Computed values

According to WC, PdTa (space group P4/mmm) has a bulk elastic modulus of 236 GPa.
According to SevenNet-l3i5 (machine-learned potential), GaBiO$_2$S (space group P4mm) has a bulk elastic modulus of 86 GPa.